Calculated properties

r²SCAN run on underdense amorphous InGaZnO4 of density 5.53 g/cm³, In atom (bonded to 6 O; to 5 O without the defect; 2.54 Å from the defect) at interstitial H (charge -1; as a hydroxyl; nearest metals In at 2.5 Å, Ga at 2.6 Å, In at 2.8 Å, In at 2.8 Å and Zn at 2.9 Å) (remark: such values missed their lab check, which had only other elements; a learned potential made the glass; it may ionize in a larger cell; metals trap two of the electrons, and in HSE06 such forms are almost never as stable as charge +1) finished: quadrupole coupling C_Q of ¹¹⁵In = 225 MHz, field-gradient asymmetry η = 0.72